Task: estimate the DFT (PBE) result for a (110)-oriented surface of delta-titanium nitride (9.0 Å thick layer).
Answer: γ_surf 2.60 J/m^2